formula, symmetry, case, functional, remark, result
PtNi2Cu5, I4/mmm, "(100) surface, 7.2 Å film", GGA-PBEsol, -, WF 4.98 eV
Au7Cu2, P-62m, "(10-10) surface, 13.3 Å film", GGA-PBEsol, -, calculated bandgap 0.00 eV
MgPbSnSe3, P3m1, "(11-20) surface, 8.3 Å film", TASK, -, electron affinity 2.46 eV
Sc5Sn2Sb, I4/mcm, "neutral Sc vacancy (11-fold site), 32-atom cell, from the pure elements", GGA-PBEsol, -, formation energy 1.60 eV
CaNi2P4, Fddd, "(010) surface, 4.6 Å film", WC, doubtful, WF 3.83 eV
CsAc2F7, Cmmm, "(100)-oriented surface, t_film = 15.5 Å", GGA-PBEsol, -, electron affinity 1.72 eV
TaGe2, P6_222, "(0001)-oriented surface, t_film = 9.0 Å", r²SCAN, -, average nearest-neighbor distance ⟨d_NN⟩ 2.581 Å; z_max − z_min of the slab's atomic positions 7.169 Å; shortest interatomic distance 2.550 Å
Pd3Mg, Fmmm, -, PET-OMAD-S (machine-learned potential), -, average volume per atom 14.9 A^3/atom
Hf2PtSi2, P4/mbm, "neutral Pt vacancy defect, pure-element reservoirs, 40-atom supercell", r²SCAN, -, formation energy 3.52 eV
Ba2Cu4Zn5, C2/m, "Pt substituting for Cu (next to 2 Cu and 4 Zn), 25% Pt", r²SCAN, -, lattice parameter a 12.96 Å; unit cell dimension b 5.611 Å; cell length c 8.049 Å; mean dopant–neighbour distance over the 6 closest atoms 2.562 Å; relative change in volume per atom 3.479 %
V2TiMoO8, Cmm2, -, r2SCAN+rVV10, -, N(E) within ~0.4 eV of E_F 0.336 states/eV per atom; spin polarization near the Fermi level 93.56 %; largest atomic spin magnetic moment 1.307 Bohr magnetons
MnCoPt2Ni2, P2/m, "(001)-oriented surface, t_film = 12.7 Å", PBEsol+DMFT, -, largest long-lived d-shell local moment in the paramagnetic state 3.792 Bohr magnetons; instantaneous d-shell moment (maximum over sites) 3.911 Bohr magnetons